{"formula": "Ta2Nb3Mo", "sg": "P-3m1, No. 164", "xc": "DFT (LDA)", "remark": "doubtful: it includes the strain energy of another functional's geometry", "enthalpy of mixing ΔH_mix from the Pm-3m end members TaNb and NbMo [meV per atom]": 4.457}